First-principles data

amorphous SiO2 with 4.1 OH per nm², reaction O-[C3H9Si]* + AlEt3 → O-AlEt2* + [C3H9Si]Et (AlEt3 = triethylaluminium) at a full inhibitor layer of (dimethylamino)trimethylsilane (bound by SiMe3(NMe2) + H* → SiC3H9* + C2H7N; 2.8 per nm²), less one molecule per cell,, 1.45 nm² cell, gas at 10 Pa by transition-state theory on r2SCAN+rVV10 (remark: not checked against measurements; one patch of a glass that a learned potential made; the slab has a lower form; with estimated vibrations) => log10 of the net rate per site in s⁻¹ at 150 °C, ignoring competing reactions -17.0, log10 of the net rate per site in s⁻¹ at 250 °C, ignoring competing reactions -14.2, log10 of the net rate per site in s⁻¹ at 350 °C, ignoring competing reactions -12.3